Simulation summary

| Formula | System | Theory | Remark | Result |
|---|---|---|---|---|
| silicon (100)-(2×1) surface, dimer dangling bonds each saturated by one H | reaction Si-H* + VCl4 → Si-VCl3* + HCl (ligand exchange on a hydrogen-ended surface), 1.18 nm² simulation cell | HSE06-D3(BJ)//r²SCAN+rVV10 with a CCSD(T) cluster correction | not checked against measurements | desorption energy of the gaseous product 0.14 eV |
| HfO2/SiO2 on strained Si0.5Ge0.5(001) with the in-plane lattice constant of Si | O atom (bonded to 2 Si at 1.61 to 1.70 Å with an angle of 161°; 1.7 Å from the defect's centre; at the Si0.5Ge0.5/SiO2 interface at the channel's lower face) at a Si dangling bond (backed by one Ge, one O and one Si) (charge -1; at the Si0.5Ge0.5/SiO2 interface at the channel's lower face) in a stack | HSE06 ΔSCF | atoms' shifts narrowly missed their lab check; one small model of the interface; the alloy is an ordered stand-in | O 1s XPS chemical shift from the mean line inside the amorphous SiO2 on the top face of the channel in the defect-free stack -2.29 eV |